Calculated properties

Within r2SCAN, O on C's site next to S on C's site in 4H-SiC in P63mc (4H polytype, charge 0, on the C site with 4 Si at 1.89 Å and the C site with 4 Si at 1.88 to 1.90 Å) (remark: such values missed their lab check) is found to have an initial-state C 1s core-level binding energy shift relative to the pristine crystal for an atom 2.6 Å from the defect center of -0.05 eV, an initial-state C 1s core-level binding energy shift relative to the pristine crystal for an atom 2.7 Å from the defect center of -0.17 eV, an initial-state C 1s core-level binding energy shift relative to the pristine crystal for an atom 2.8 Å from the defect center of 0.37 eV, an initial-state C 1s core-level binding energy shift relative to the pristine crystal for an atom 3.0 Å from the defect center of 0.17 eV, an initial-state C 1s core-level binding energy shift relative to the pristine crystal for an atom 3.4 Å from the defect center of -0.11 eV and an initial-state C 1s core-level binding energy shift relative to the pristine crystal for an atom 3.8 Å from the defect center of 0.23 eV.